## Cr1 Ga1 Nb1 O8 V1 (Cm)
r2SCAN meta-GGA results
remark: doubtful
hole effective mass (harmonic mean over directions): 4.217 m_0

## ordered Cs₀.₅K₀.₅HI₂ (I422)
DFT-LDA results
hole effective mass (harmonic mean over directions): 0.731 m_0
shear modulus (VRH average): 4.19 GPa
isotropic Young's modulus in the Voigt–Reuss–Hill (VRH) scheme: 11.40 GPa
c11: 21.26 GPa
c12: 17.38 GPa

## Cu1 Hg1 Na1 Se4 Sn1 (I4̄), -2.4% equibiaxial strain in (110)
DFT (PBEsol) results
strain-induced change in total energy: 7.003 meV per atom
average in-plane stress (tensile positive): -1.719 GPa

## Ti4Zn (I4/mmm), +2.4% biaxial strain in the (100) plane
r2SCAN+D3(BJ)-ATM results
calculated band-gap energy: 0.0 eV

## TaZr2CN2 (I4mm)
DFT (PBEsol) results
density of states within about 0.2 eV of the Fermi energy: 0.285 states/eV per atom
shear modulus (VRH average): 170.5 GPa
isotropic Young's modulus in the Voigt–Reuss–Hill (VRH) scheme: 425.5 GPa
c11: 493.6 GPa
c12: 242.8 GPa
c13: 110.7 GPa

## Ge1 Hf1 Mo1 (Pnma), biaxially strained by +1% in the (010) plane, cell otherwise fixed
r2SCAN meta-GGA results
remark: without LO-TO splitting
highest Γ-point phonon frequency: 298 1/cm

## VSn2S5Se (P3m1), on the lattice of ZrSn2S5Se
DFT-LDA results
density of states within about 0.2 eV of the Fermi energy: 0.444 states/eV per atom
degree of spin polarisation around EF: 85.60 %
highest spin magnetic moment among all atomic sites: 1.223 Bohr magnetons

## Cu2 Si1 Te3 (Cmc2₁)
MGGAC results
electron effective mass: 0.36 m_0

## 4H-zinc(II) sulfide, uniaxial [112̄0] strain of -2%
HSE06 hybrid DFT results
calculated lowest direct bandgap: 3.376 eV
experiment: unstrained ZnS (4H, P63mc): band gap = 3.85 eV

## Sr2CaIn3Bi6 (C2/m)
HSE06 hybrid DFT results
mean atomic volume: 31 Å3/atom

## Ba2 Cu3 Se5 (Cmmm)
MACE-MPA-0 (machine-learned potential) results
formation energy per atom: -0.8 eV per atom

## dimolybdenum carbide (P3̄m1), in the Ta₂C lattice
DFT (PBEsol) results
density of states within about 0.2 eV of the Fermi energy: 0.603 states/eV per atom
mean magnitude of the group velocity on the Fermi surface: 5.354 10⁵ m/s
Drude plasma energy ħω_p averaged over directions: 6.010 eV
ωp (basal plane): 5.655 eV
intraband plasma frequency ωp (E ∥ c): 6.663 eV
direction-averaged ρλ: 7.980 10⁻¹⁶ Ω m²

## Li1 Se2 Ta1 (P6̄m2)
PET-OMat-S+D3(BJ) (machine-learned potential) results
remark: without LO-TO splitting
highest Γ-point phonon frequency: 270 1/cm

## Ag1 Ba1 In6 (P4/mmm)
vdW-DF3-opt2 results
formation energy per atom: -0.3 eV per atom

## Mn1 V2 (I4/mmm)
DFT (PBEsol) results
density of states within about 0.2 eV of the Fermi energy: 0.472 states/eV per atom
mean magnitude of the group velocity on the Fermi surface: 5.283 10⁵ m/s
shear modulus (VRH average): 108.5 GPa
isotropic Young's modulus in the Voigt–Reuss–Hill (VRH) scheme: 283.1 GPa
c11: 445.4 GPa
c12: 142.6 GPa

## Mg1 N3 O6 Rb1 (R3)
DFT (PBEsol) results
electron effective mass: 3.38 m_0

## SrGeS2 (Pm)
r2SCAN meta-GGA results
hole effective mass (harmonic mean over directions): 0.432 m_0

## Au1 Cr1 S2 (R3̄m), biaxially strained by +2% in the (101̄0) plane, cell otherwise fixed
HSE06 hybrid DFT results
net spin moment: 0.0 μB/atom

## Br3 Cs5 F1 H1 (Cm)
DFT (PBEsol) results
electron effective mass: 1.08 m_0

## Ta1 Ti5 (P1̄)
HSE06 hybrid DFT results
remark: without LO-TO splitting
highest Γ-point phonon frequency: 254 1/cm

## Mg1 N4 Sc2 Zr1 (I4̄2m)
DFT-LDA results
mean atomic volume: 14 Å3/atom

## C1 Mg1 Ti3 (Pm3̄m)
PET-MAD-S 1.6 (machine-learned potential) results
remark: without LO-TO splitting
highest Γ-point phonon frequency: 598 1/cm

## beta-BaHfP₂O₈, +0.75% equibiaxial strain in (0001)
HSE06 hybrid DFT results
calculated lowest direct bandgap: 6.246 eV

## InSnCrF6 (P3)
rVV10 results
remark: doubtful
c-axis length: 4.948 angstrom